Compound; Space group; Functional; Result
Nb₄SiSb₂; No. 140; r²SCAN; average imaginary part of the interband relative permittivity (800–2500 nm) 27
MgBr₂·9H₂O; No. 15; r2SCAN+rVV10; "rigidity modulus 7.4 GPa; E-modulus 19.6 GPa; Poisson ratio 0.32; crystallographic density Dx 1.97 g/cm^3; bulk modulus under hydrostatic loading 16.9 GPa; universal anisotropy index A^U 1.1"
PdY₂S; No. 63; r²SCAN; "closest Y–S contact distance 2.75 Å; closest Y–Pd contact distance 2.84 Å"
Cu₂Pt₉Pd; No. 123; r²SCAN; "intensity reflection coefficient at 450 nm 68 %; intensity reflection coefficient at 550 nm 75 %; intensity reflection coefficient at 633 nm 76 %; intensity reflection coefficient at 650 nm 76 %"
In₄Pd₂Ba; No. 62; r²SCAN; resistivity × MFP, worst axis 40.0 ×10⁻¹⁶ Ω m²
ZrSiAs₂; No. 6; r²SCAN; "zirconium 4d density of states at the Fermi energy per eV per zirconium atom 0.021; silicon 3p density of states at the Fermi energy per eV per silicon atom 0.009; arsenic 4s density of states at the Fermi energy per eV per arsenic atom 0.001; arsenic 4p density of states at the Fermi energy per eV per arsenic atom 0.009"
VK₅I₈; No. 65; r2SCAN+U+rVV10; V magnetic moment 2.04 Bohr magnetons
VMgBO₄; No. 63; r2SCAN+U; "mean atoms-in-molecules (AIM) charge on Mg 1.76 e; mean atoms-in-molecules (AIM) charge on V 1.95 e; mean atoms-in-molecules (AIM) charge on B 2.42 e; mean atoms-in-molecules (AIM) charge on O -1.53 e"
Pu₂HoBa₃O₉; No. 164; r²SCAN; total magnetization excluding 4f moments 0.00 μB per formula unit
Sc3Au2In3; P-62m; r²SCAN; "electron occupation of the 3d subshell per scandium atom 1.9; centre of gravity of the occupied Sc 3d states with respect to the Fermi energy -2.19 eV; electron occupation of the 5d subshell per gold atom 9.5; centre of gravity of the occupied Au 5d states with respect to the Fermi energy -5.51 eV; electron occupation of the 5s subshell per indium atom 1.2; centre of gravity of the occupied In 5s states with respect to the Fermi energy -5.88 eV"
Zr6In2N; Fm-3m; r²SCAN; "intensity reflection coefficient at 450 nm 55 %; intensity reflection coefficient at 550 nm 49 %; intensity reflection coefficient at 633 nm 44 %; intensity reflection coefficient at 650 nm 43 %"
TiAl3-type Ga₃Ta; -; r²SCAN; "rigidity modulus 93.6 GPa; E-modulus 231 GPa; Poisson ratio 0.23; crystallographic density Dx 10.4 g/cm^3; bulk modulus under hydrostatic loading 143 GPa; universal anisotropy index A^U 0.19"